Calculations on RaTeI in P21/c with r2SCAN+rVV10 with independent particles and HSE06's gap, at long wavelengths yield a long-wave birefringence by independent particles of 0.776 and a long-wave refractive index by independent particles of 2.67.
With r2SCAN+rVV10 with independent particles and HSE06's gap, at long wavelengths, we obtain for Si2(CN2)N2 in Aea2 a long-wave birefringence by independent particles of 0.446 and a long-wave refractive index by independent particles of 1.83.
Calculations on CsBr2Cl in Pmc21 with r2SCAN+rVV10 with independent particles and HSE06's gap, at long wavelengths yield a long-wave birefringence by independent particles of 0.708 and a long-wave refractive index by independent particles of 2.04.
With r2SCAN+rVV10 with independent particles and HSE06's gap, at long wavelengths, we obtain for Hg₃ZrTe₂Br₆ in R3̄m a long-wave birefringence by independent particles of 0.010 and a long-wave refractive index by independent particles of 2.32.
Calculations on KSnAs in P6₃mc with r2SCAN+rVV10 with independent particles and r2SCAN+rVV10's gap, at long wavelengths yield a long-wave birefringence by independent particles of 0.427 and a long-wave refractive index by independent particles of 3.10.
With r2SCAN+rVV10 with independent particles and HSE06's gap, at long wavelengths, we obtain for Cd₃Zn₂(PO₄)₂ in P2₁/c a long-wave birefringence by independent particles of 0.463 and a long-wave refractive index by independent particles of 2.15.
With r2SCAN+rVV10 with independent particles and G0W0's gap, at long wavelengths, we obtain for Al₂WO₆ in P3̄1m a long-wave birefringence by independent particles of 0.091 and a long-wave refractive index by independent particles of 2.17.
Calculations on La₂O₂S in Amm2 with r2SCAN with independent particles and G0W0's gap, at long wavelengths yield a long-wave birefringence by independent particles of 0.063 and a long-wave refractive index by independent particles of 2.07. As measured, La2O2S (hexagonal, P-3m1) has a refractive index of 2.2 (single crystal).